| crystal | symmetry | case | functional | remark | result |
|---|---|---|---|---|---|
| a-InGaZnO4 model prepared by cooling at 270 K/ps | - | O atom (bonded to 1 Ga and 2 Zn at 1.80 to 1.97 Å), quenched sample no. 8, free of defects | r2SCAN with semicore states | such values missed their lab check; a learned potential made the glass | electric quadrupole coupling constant C_Q of the O-17 nucleus 4.54 MHz |
| a-SiO2 with an OH site density of 4.1 sites/nm² | - | reaction Mo(CO)6 → Mo(CO)5* + CO at a full inhibitor layer of butylphosphonic acid (bound by BuPO3H2 + OH* → PC4H10O3* + H2O; 3.4 per nm²), 1.45 nm² supercell, gas pressure 10 Pa | transition-state theory on ωB97M-V//r2SCAN+rVV10 | not checked against measurements; from a constrained structure, not a true saddle; one patch of a glass that a learned potential made; the slab has a lower form; with estimated vibrations | log10 of the first-order rate constant for reaction of the adsorbed species, in s⁻¹, at 250 °C -8.8 |
| elementary step NH3* → NH2* + H* on CH2CHCH2-covered Mo(110) with 2.7 preadsorbed CH2CHCH2 per nm² | - | slab cell with a surface area of 1.12 nm² | rev-vdW-DF2 | this method missed its lab check on clean surfaces' barriers; the barrier may be too high, as the path starts above the reactants' lowest state | activation barrier relative to the adsorbed reactant 0.82 eV; Ea,rev (from separately adsorbed products) 1.78 eV; change in apparent activation energy relative to the clean surface, both measured from the gas phase 0.32 eV |
| bare, unpassivated (-111) surface of the monoclinic polymorph of HfO2 | - | C atom (bonded to 3 H and Al, and to Hf of the surface) of intact adsorbed AlMe2Cl, θ = 0.76 nm⁻² | r2SCAN on r2SCAN+rVV10 geometries | - | ground-state Bader charge of C -0.71 e; QTAIM charge of C in the presence of the core hole, including the hole's charge -1.37 e; adsorbate Bader electron gain in the core-hole state (overstates charge transfer) 0.15 |
| Si | Fd-3m | ordered alloy with Ge on 1 of 8 Si sites, neutral Si7Ge cell of symmetry P-43m, in shear on (111) along [11-2], other stresses relaxed | r²SCAN | - | bond distance r_Si–Ge (bond with the largest elongation, shear strain 17.5%) 2.417 Å; bond distance r_Si–Ge (bond with the largest elongation, shear strain 21%) 2.426 Å; bond distance r_Si–Ge (bond with the largest elongation, shear strain 24.5%) 2.438 Å; bond distance r_Si–Ge (bond with the largest elongation, shear strain 28%) 2.447 Å; bond distance r_Si–Ge (bond with the largest elongation, shear strain 31.5%) 2.458 Å; bond distance r_Si–Ge (bond with the largest elongation, shear strain 35%) 2.469 Å |
| RuOF4* + Si* → RuOF3* + SiF* step on the (0001) surface of Ru | - | - | rev-vdW-DF2 | this method puts whole depositions too far uphill | reaction energy with each species adsorbed separately -1.67 eV |